DFT results

Compound	Space group	System	Method	Remark	Result
Sr4Bi3	I-43d	-	DFT (PBEsol)	doubtful: it includes the strain energy of another functional's geometry	formation energy -0.91 eV/atom
GaNiMg2O5	No. 46	-	r2SCAN meta-GGA	-	net magnetic moment 0.11 μB/atom
CdHgSSe	R3m	+0.8% uniaxial strain along [0001]	DFT-LDA	-	energy relative to the unstrained cell 0.346 meV/atom; uniaxial stress, positive in tension 0.532 GPa
B33 ZrCu	-	uniaxial strain ∥ [001]: +1%	DFT (PBE)	-	density of states within about 0.2 eV of the Fermi level 0.944 states/eV per atom; mean Fermi velocity 2.385 10⁵ m/s